First-principles data

hybrid DFT (HSE06) run on Fe5S6 in P-31c finished: calculated band gap = 0.00 eV
rVV10 run on MnH2 in I4/mmm (remark: not the ground state) finished: calculated band gap = 0.00 eV